Within r2SCAN+rVV10, the (001) surface of Ge34Sb5 (P-1) is found to have a surface energy γ of 0.6 J/m².
Within r2SCAN+rVV10, the (010) surface of Bi3Mn2SbSeS7 (Cm) is found to have a surface energy γ of 0.6 J/m².
The (103) surface of NaHf2N3 (Fddd) was studied in DFT-r2SCAN, where its surface energy γ equals 1.2 J/m².
Within DFT-r2SCAN, the (310) surface of ordered BaHf0.25Ti0.75O3 (I4mm) is found to have a surface energy γ of 1.2 J/m².
Within DFT-r2SCAN, the (150) surface of Rb4Fe16GeTe19 (C2) (remark: may be polar) is found to have a surface energy γ of 0.3 J/m².
Within r2SCAN+rVV10, the (10-10) surface of Cs2Au (P63/mmc) is found to have a surface energy γ of 0.1 J/m².
Within DFT-r2SCAN, the (0001) surface of Hf4AsN4Te (P-6m2) is found to have a surface energy γ of 0.4 J/m².
The (10-1) surface of ScHf8TiN12 (P2/m) was studied in DFT-r2SCAN, where its surface energy γ equals 1.8 J/m².
Within DFT-r2SCAN, the (001) surface of Ti18O17N13 (Amm2) is found to have a surface energy γ of 1.0 J/m².
Within DFT-r2SCAN, the (100) surface of K2Pb2O3 (I213) is found to have a surface energy γ of 0.5 J/m².
Within r2SCAN+rVV10, the (10-10) surface of Ba3AuI5 (P-6m2) is found to have a surface energy γ of 0.3 J/m².
Within DFT-r2SCAN, the (10-13) surface of ThAgZn (P63/mmc) is found to have a surface energy γ of 1.2 J/m².
The (001) surface of La2Zn3Cl12 (C2/c) was studied in r2SCAN+rVV10, where its surface energy γ equals 0.3 J/m².
Within DFT-r2SCAN, the (110) surface of La2Si (I4/mcm) is found to have a surface energy γ of 0.9 J/m².
Within DFT-r2SCAN, the (010) surface of ZrSn3O8 (Pmmm) (same facet, different termination) is found to have a surface energy γ of 1.4 J/m².
Within DFT-r2SCAN, the (11-22) surface of TmPtAs (P-6m2) is found to have a surface energy γ of 1.1 J/m².
Within DFT-r2SCAN, the (001) surface of Fe3CoCu2 (Pmma) is found to have a surface energy γ of 1.8 J/m².
Within r2SCAN+rVV10, the (001) surface of Rb2Sr2Nb3O10 (I4/mmm) is found to have a surface energy γ of 0.3 J/m².
Within DFT-r2SCAN, the (110) surface of Ta2Os5GeB2 (P4/mbm) is found to have a surface energy γ of 2.7 J/m².
Within DFT-r2SCAN, the (213) surface of Zr9S2 (I41/amd) is found to have a surface energy γ of 1.7 J/m².
The (021) surface of Pt27Cu5 (Cmmm) was studied in DFT-r2SCAN, where its surface energy γ equals 1.7 J/m².
The (0001) surface of CsSbO3 (R-3) was studied in r2SCAN+rVV10, where its surface energy γ equals 0.1 J/m².
Within r2SCAN+rVV10, the (210) surface of Sc3Ta3Os8Sn2 (Pm-3m) is found to have a surface energy γ of 3.1 J/m².
The (10-4) surface of alpha-LiBO2 was studied in DFT-r2SCAN, where its surface energy γ equals 0.3 J/m².